Q: What does HSE06 with spin-orbit coupling give for AgAs3 (I-42d)?
A: The Weyl node separation (nodes closest to EF, HSE06) is 0.00 Å⁻¹ and the log₁₀(ne/cm⁻³) at room temperature from HSE06 is 17.9.

Q: What does HSE06 with spin-orbit coupling give for HgSnAs2 (I-42d)?
A: The Weyl node separation (nodes closest to EF, HSE06) is 0.00 Å⁻¹ and the log₁₀(ne/cm⁻³) at room temperature from HSE06 is 18.1.